Simulation summary

At the a collision-limit estimate on ωB97M-V//PBE0-D3(BJ) with Lindemann falloff level, the gas-phase reaction OCHCHCO → OCCHCO + H (remark: not checked against measurements) shows a log10 of the upper-bound rate coefficient in s⁻¹ (300 °C, 100 Pa N₂ buffer gas) of -17.2.
At the r2SCAN meta-GGA level, a nearest-neighbor Ge_Si–Cᵢ pair in silicon (Si) (charge +1, Cs symmetry, local vibrational mode: the highest of 2) shows a fractional contribution of the defect's carbon atom to the kinetic energy of the mode of 0.76, a fractional contribution to the mode kinetic energy from a Si neighbour 1.77 Å away from the C of the defect of 0.19, a fractional contribution to the mode kinetic energy from a Si neighbour 1.85 Å away from the C of the defect of 0.04 and an angular deviation from ⟨111⟩ of the motion of the carbon atom in the defect of 23 deg.
According to CCSD(T)//ωB97X-D3(BJ), the gas-phase dissociation SnH3(SiMe3) → SnH2(SiMe3) + H (remark: not checked against measurements) has an energy required to break the bond at T = 0 K of 3.12 eV.
According to LAK on r2SCAN geometries, a Zn atom (bonded to 3 O; to 4 O without the defect; 2.99 Å from the defect) at interstitial H (charge +1; as a hydroxyl; nearest metals Zn at 2.3 Å, Ga at 2.4 Å, Zn at 2.9 Å, Zn at 3.0 Å and In at 3.0 Å) in amorphous In-Ga-Zn oxide (In:Ga:Zn = 2:1:1) (remark: such values missed their lab check; a learned potential made the glass; the structure isn't a minimum in HSE06) has a C_Q(⁶⁷Zn) of 41.1 MHz.
According to PBEsol ΔSCF on r2SCAN+rVV10 geometries, a Zr atom (in Cl3Zr; bonded to 3 Cl, and to 2 O of the surface) of the adsorbed product of the step O-H* + ZrCl4 → O-ZrCl3* + HCl on (0001)-oriented wurtzite-phase ZnO, surface-hydroxylated to 5.6 bridging OH groups/nm² (θ = 0.92 nm⁻²) (remark: its lab check passed, but had no case like this; the slab has an unscreened polarization field; the slab's own field lowers the top's lines by roughly 0.2 eV against the substrate's; its calibration, in a metal, may not carry over; the product may have lower forms; less sure, as electrons probably drifted into a level that the hole pulls down; less sure for a transition metal in a compound) has a Zr 3d5/2 binding energy (referenced to the vacuum level of the adsorbate-free surface, calibrated to one measured line) of 184.39 eV.
At the r2SCAN+rVV10 level, HfCp2Me2 adsorbed on bare Mo(110) (non-dissociative adsorption, θ = 0.89 nm⁻²) (remark: partly dissociated, with a bond stretched by over 18%; at best metastable, as a reacted form is lower in r2SCAN+rVV10) shows a Q_Bader(adsorbate), net of -1.22 e and a Δφ upon adsorption of -1.48 eV.
According to ωB97M-V/SMD//B3LYP-D4, transition state 1 in the aqueous-phase Sc–O scission of the Sc₂O₃ model cluster Sc(OH)₂(H₂O)-OSc(OH)₂(H₂O) by H₃PO₄ (3 further explicit waters, etchant at 1 mol/L, a path on which the metal first binds the new group; at this point: Sc-O forms) has a Sc–O(leaving group) Wiberg bond index of 0.50, a central Sc atomic charge (IAO) of 1.43 e, a partial charge on the leaving oxygen from intrinsic atomic orbital analysis of -0.83 e and a Sc-O WBO (bond being formed) of 0.08.
At the CCSD(T)//ωB97X-D3(BJ) level, the gas-phase dissociative ionization e⁻ + InBr → In + Br⁺ + 2 e⁻ (remark: not checked against measurements) shows a thermochemical threshold at 0 K of 15.49 eV.